When monoclinic Au3Zn5Cu3 (Cm) is calculated with optPBE-vdW (remark: doubtful: it includes the strain energy of another functional's geometry), the energy of mixing from Au3Cu8 and Au3Zn8 in the C2/m structure is -49.47 meV/atom.